{"compound": "rosiaite (O6PbSb2)", "system": "biaxially strained by -4.5% in the (0001) plane", "method": "PBEsol", "electron effective mass [electron masses]": 0.35}
{"compound": "Ni6Pd2Pt", "space_group": "C2/m", "method": "EAM (force field)", "bulk modulus [GPa]": 173}
{"compound": "Bi4GeSe8Sn", "system": "nanosheet, biaxial strain ε_∥ = +4%", "method": "mTASK", "theoretical band gap [eV]": 0.00}
{"compound": "CrMoPt6", "space_group": "P-6m2", "method": "r2SCAN", "lattice constant a [Å]": 5.516, "lattice constant c [Å]": 4.580, "density [g/cm³]": 18.14}